Calculated properties

When Zn₄MgSSe₄ [No. 160] is calculated with r2SCAN+rVV10+SOC (remark: doubtful: it includes the strain energy of another functional's geometry), the energy of formation is -0.97 eV per atom.

When Zn₄Cd₂S₅Se [No. 160] is calculated with GGA-PBEsol, the shear modulus (Hill average) is 25.74 GPa, the Young's modulus (Hill average) is 68.64 GPa, the elastic constant C11 is 103.1 GPa, the elastic constant C12 is 51.84 GPa and the elastic constant C13 is 45.51 GPa.